Calculations on CoAgGe in P21/m with DFT-r2SCAN yield a net magnetic moment of 0.00 μB per atom.

With DFT-r2SCAN, we obtain for CaSc5V3 in P4/nmm a net magnetic moment of 0.00 μB per atom.

Calculations on Ni3MoO6 in C2/m with r²SCAN+U yield a net magnetic moment of 0.20 μB per atom.

With DFT-r2SCAN, we obtain for Re2BeSi3 in Amm2 a net magnetic moment of 0.00 μB per atom.

With DFT-r2SCAN, we obtain for AlMo3O6 in R-3 (remark: the magnetic order is undecided) a net magnetic moment of 0.00 μB per atom.

With r²SCAN+U, we obtain for SrFe4V2O12 in R-3 a net magnetic moment of 0.00 μB per atom.

With r²SCAN+rVV10, we obtain for ScVWO7 in Cm a net magnetic moment of 0.00 μB per atom.

With DFT-r2SCAN, we obtain for Sc2CS in R-3m a net magnetic moment of 0.00 μB per atom.

With DFT-r2SCAN, we obtain for Ni3Pd9B2 in P-3m1 a net magnetic moment of 0.00 μB per atom.

With r²SCAN+rVV10, we obtain for Ag3As2 in P-1 a net magnetic moment of 0.00 μB per atom.

Calculations on Mn3PtSi4 in R3 with DFT-r2SCAN (remark: the magnetic order is undecided) yield a net magnetic moment of 0.78 μB per atom.

Calculations on ordered Sn0.5Si0.5O2 in P21 with r²SCAN+rVV10 yield a net magnetic moment of 0.00 μB per atom.

Calculations on NiZrF7 in P21 with r²SCAN+U+rVV10 (remark: the magnetic order is undecided) yield a net magnetic moment of 0.00 μB per atom.

With r²SCAN+U, we obtain for NaFeGa4O8 in P2/m a net magnetic moment of 0.00 μB per atom.

Calculations on ScRh3 in Pm-3m with DFT-r2SCAN yield a net magnetic moment of 0.00 μB per atom.

Calculations on KBC2O6 in C2 with DFT-r2SCAN yield a net magnetic moment of 0.00 μB per atom.